Y2Bi4O8Te (space group P4/mmm), temperature: 900, bands: hse06, carriers: electrons, doping: 19
functional: strained cells' levels (r2SCAN, without spin-orbit coupling)
electrons' deformation potential: 3.5 eV

Sn₃As₄ (space group P4̄3m), temperature: 900, bands: hse06, carriers: electrons, doping: 19
functional: strained cells' levels (r2SCAN, without spin-orbit coupling)
electrons' deformation potential: 4.0 eV

Rh₂ZnSe₄ (space group Fd3̄m), temperature: 600, bands: hse06, carriers: electrons, doping: 19
functional: strained cells' levels (r2SCAN, without spin-orbit coupling)
electrons' deformation potential: 3.1 eV

MgTe (magnesium telluride) (space group R3̄m), temperature: 900, bands: hse06, carriers: electrons, doping: 19
functional: strained cells' levels (r2SCAN, without spin-orbit coupling)
electrons' deformation potential: 1.5 eV

GeSbTe (space group Pnna), temperature: 600, bands: hse06, carriers: electrons, doping: 19
functional: strained cells' levels (r2SCAN, without spin-orbit coupling)
electrons' deformation potential: 2.1 eV

W₂OsTe₄ (space group P1̄), temperature: 600, bands: hse06, carriers: electrons, doping: 19
functional: strained cells' levels (r2SCAN, without spin-orbit coupling)
electrons' deformation potential: 1.0 eV

MgBa₃Te₂S₃ (space group P6̄2m), temperature: 600, bands: hse06, carriers: electrons, doping: 19
functional: strained cells' levels (r2SCAN, without spin-orbit coupling)
electrons' deformation potential: 3.4 eV

ordered Hg₀.₂₅Cd₀.₇₅Se₂ (space group R3̄), temperature: 600, bands: hse06, carriers: electrons, doping: 19
functional: strained cells' levels (r2SCAN, without spin-orbit coupling)
electrons' deformation potential: 3.1 eV

SnTe (tin telluride) (space group Pnma), temperature: 600, bands: hse06, carriers: electrons, doping: 19
functional: strained cells' levels (r2SCAN, without spin-orbit coupling)
electrons' deformation potential: 4.4 eV

MoSBr (space group F4̄3m), temperature: 900, bands: hse06, carriers: electrons, doping: 19
functional: strained cells' levels (r2SCAN, without spin-orbit coupling)
electrons' deformation potential: 2.5 eV

Bi₃PbIn₃Ni₇Zr₆Th (space group R3), temperature: 900, bands: hse06, carriers: electrons, doping: 19
functional: strained cells' levels (r2SCAN, without spin-orbit coupling)
electrons' deformation potential: 0.6 eV

ordered Hg₀.₅Zn₀.₅Se (space group I4̄2d)
functional: strained cells' levels (r2SCAN, without spin-orbit coupling)
electrons' deformation potential: 5.1 eV

Tl2SiTe2Se (space group P21/c), temperature: 600, bands: hse06, carriers: electrons, doping: 19
functional: strained cells' levels (r2SCAN, without spin-orbit coupling)
electrons' deformation potential: 1.1 eV

WCaRa₂O₆ (space group Fm3̄m), temperature: 900, bands: hse06, carriers: electrons, doping: 19
functional: strained cells' levels (r2SCAN, without spin-orbit coupling)
electrons' deformation potential: 1.2 eV

CdSb2 (space group I4122), temperature: 600, bands: hse06, carriers: electrons, doping: 19
functional: strained cells' levels (r2SCAN, without spin-orbit coupling)
electrons' deformation potential: 3.4 eV

InNaSb₂ (space group P4̄2₁m), temperature: 600, bands: hse06, carriers: electrons, doping: 19
functional: strained cells' levels (r2SCAN, without spin-orbit coupling)
electrons' deformation potential: 1.3 eV

ordered NaInSb₃.₅As₀.₅ (space group P2₁/m), temperature: 600, bands: hse06, carriers: electrons, doping: 19
functional: strained cells' levels (r2SCAN, without spin-orbit coupling)
electrons' deformation potential: 3.1 eV

NbTeI₃ (space group P2/c), temperature: 600, bands: hse06, carriers: electrons, doping: 19
functional: strained cells' levels (r2SCAN, without spin-orbit coupling)
electrons' deformation potential: 0.7 eV

ordered RbNaSnSbBr₀.₅Cl₀.₅ (space group P3̄m1)
functional: strained cells' levels (r2SCAN, without spin-orbit coupling)
electrons' deformation potential: 2.1 eV

Ga4SnTe9 (space group P4), temperature: 600, bands: hse06, carriers: electrons, doping: 19
functional: strained cells' levels (r2SCAN, without spin-orbit coupling)
electrons' deformation potential: 1.0 eV

stannite ZnCu₂SiTe₄ (space group I4̄2m), temperature: 900, bands: hse06, carriers: electrons, doping: 19
functional: strained cells' levels (r2SCAN, without spin-orbit coupling)
electrons' deformation potential: 4.0 eV

Cu3Hg2Ga3Ge4Te16 (space group P-4), temperature: 600, bands: hse06, carriers: electrons, doping: 19
functional: strained cells' levels (r2SCAN, without spin-orbit coupling)
electrons' deformation potential: 1.1 eV

ScTlSe₂ (space group R3̄m), temperature: 900, bands: hse06, carriers: electrons, doping: 19
functional: strained cells' levels (r2SCAN, without spin-orbit coupling)
electrons' deformation potential: 1.9 eV

PtN2 (space group Pa-3), temperature: 600, bands: hse06, carriers: electrons, doping: 21
functional: strained cells' levels (r2SCAN, without spin-orbit coupling)
electrons' deformation potential: 8.1 eV

Ni₂Ag₃LiO₆ (space group C2/m), temperature: 600, bands: hse06, carriers: electrons, doping: 19
functional: strained cells' levels (r2SCAN, without spin-orbit coupling)
electrons' deformation potential: 2.5 eV

Pt₃Zr₃Sb₄ (space group I4̄3d)
functional: strained cells' levels (r2SCAN, without spin-orbit coupling)
electrons' deformation potential: 0.4 eV

NbFeSb (space group F-43m), temperature: 300, bands: hse06, carriers: electrons, doping: 19
functional: strained cells' levels (r2SCAN, without spin-orbit coupling)
electrons' deformation potential: 1.6 eV

ordered GaSb₀.₅P₀.₅ (space group I4̄2d), temperature: 900, bands: hse06, carriers: electrons, doping: 19
functional: strained cells' levels (r2SCAN, without spin-orbit coupling)
electrons' deformation potential: 5.0 eV

Zn4SbTe2I (space group I-42m), temperature: 900, bands: hse06, carriers: electrons, doping: 19
functional: strained cells' levels (r2SCAN, without spin-orbit coupling)
electrons' deformation potential: 6.3 eV

ZnTl₂SiTe₄ (space group I4̄2m), temperature: 600, bands: hse06, carriers: electrons, doping: 19
functional: strained cells' levels (r2SCAN, without spin-orbit coupling)
electrons' deformation potential: 3.6 eV

orthorhombic perovskite sodium antimonate, temperature: 300, bands: hse06, carriers: electrons, doping: 19
functional: strained cells' levels (r2SCAN, without spin-orbit coupling)
electrons' deformation potential: 7.8 eV

Cu2AuTaTe4 (space group P-42m), temperature: 600, bands: hse06, carriers: electrons, doping: 19
functional: strained cells' levels (r2SCAN, without spin-orbit coupling)
electrons' deformation potential: 1.9 eV